Computed values

Formula; Symmetry; Method; Remark; Mean atomic volume [Å^3/atom]
rhombohedral WCl₃; R-3c, #167; LDA; doubtful: a missing or small moment may come from starting with too little spin, or none; 19.6